Simulation summary

We ran DD-r2SCANH on monoclinic F5 K5 O6 Ti3 in P2_1 and found that its excess of the least direct gap over the band gap by DD-r2SCANH is 0.00 eV.
We ran G₀W₀@r2SCAN (with r2SCAN's spin-orbit coupling added) on rhombohedral Cl6 Cs2 Na1 Sb1 in R3m and found that its theoretical least direct gap by G0W0 with spin-orbit coupling is 5.98 eV and its theoretical excess of the least direct gap over the band gap by G0W0 with spin-orbit coupling is 0.22 eV.